Calculated properties

According to r2SCAN, B8 AlAs has a reflectivity for light of wavelength 450 nm of 47 %, a reflectivity for light of wavelength 550 nm of 56 %, a reflectivity for light of wavelength 633 nm of 55 % and a reflectivity for light of wavelength 650 nm of 53 %.

At the r2SCAN level, GaZn2Rh3 (Cmmm) shows a 4p-projected electron count per Ga site in the occupied bands of 2.3 and a centre of gravity of the occupied Ga 4p states with respect to the Fermi energy of -3.97 eV.

According to r2SCAN, VRhIrPt (Pmmm) has a real dielectric function ε_1(633 nm) of -0.93 and an imaginary part of the dielectric constant at a wavelength of 633 nm of 52.

At the r2SCAN+rVV10 level, HgGeSe (P3m1) shows a Pugh ratio (K/G) of 3.51, a v_l of 2.10 km s⁻¹, a shear sound velocity of 0.96 km s⁻¹, a v_m of 1.08 km s⁻¹, a Debye temperature of 106 K and a theoretical minimum κ_L of 0.25 W/mK.

At the r2SCAN level, Hf2BTe (R-3m) shows a V/N of 18.9 A^3/atom.

According to r2SCAN+U, VAlMg30O32 (P4/mmm) has a bulk modulus B_0 of 165 GPa.

According to r2SCAN+U+rVV10, Ni(NO3)2·2H2O (P21/c) has a stiffness coefficient c11 of 66.8 GPa, a stiffness coefficient c12 of 14.4 GPa, a stiffness coefficient c13 of 18.9 GPa, a stiffness coefficient c22 of 50.5 GPa, a stiffness coefficient c23 of 28.6 GPa and a stiffness coefficient c33 of 60.3 GPa.

At the HSE06 level, La2CuSe4O12 (P2_1/c) shows a largest sphere-integrated Cu moment magnitude of 0.74 Bohr magnetons.

According to GW (G₀W₀@HSE06), PdBa2O3 (Immm) has a calculated bandgap energy of 2.41 eV.

At the r2SCAN+rVV10 level, Bi2SnLa6Te3 (C2/m) shows a resistivity–mean free path product along the worst axis of 30.8 ×10⁻¹⁶ Ω m².

At the r2SCAN level, ZrCuAgIn (F-43m) shows a calculated bandgap energy of 0.00 eV.

At the r2SCAN level, Cu3RhBa2Sb4 (P-4m2) shows an absorption cross section per unit volume of a small sphere in water from 400 to 700 nm of 22 μm²/μm³ and an absorption cross section per unit volume of a small sphere in water from 700 to 1350 nm of 7.6 μm²/μm³.

According to r2SCAN, UPdSe3 (Pnma) has a ⟨q_Bader⟩(Pd) of 0.16 e, a ⟨q_Bader⟩(U) of 2.00 e and a ⟨q_Bader⟩(Se) of -0.72 e.

At the r2SCAN level, Hg2CaCs3F9 (P-3m1) shows a V/N of 19.0 A^3/atom.

At the r2SCAN+rVV10 level, C13H7F6N5 (C2/c) shows a hull distance of 291 meV atom⁻¹, an atomization energy per atom of 5.11 eV/atom and a density ρ of 1.83 g/cc.

At the r2SCAN level, Zn5Zr3 (Amm2) shows an ω_p of 3.21 eV, a Fermi velocity v_F (rms) of 3.74 ×10⁵ m/s, a figure of merit ρ_0λ of 19.4 ×10⁻¹⁶ Ω m², an ω_p,min of 2.89 eV, a ħω_p (max) of 3.64 eV and a best-axis ρλ of 15.1 ×10⁻¹⁶ Ω m².